Calculations on the (0001) surface of VCo₂Ni in #166 (12.0 Å thick film) with r2SCAN (remark: doubtful) yield a net spin moment of 0.28 μB/atom.

Calculations on the (101) surface of Co₃PdNi₂ in #123 (9.8 Å thick film) with r2SCAN yield a net spin moment of 1.27 μB/atom.

With r2SCAN, we obtain for the (100) surface of Li2RuSnO6 in Pnn2 (4.9 Å film) a net spin moment of 0.00 μB/atom.

With sX-LDA, we obtain for PuOCl (plutonium oxychloride) in #129 a net spin moment of 1.67 μB/atom.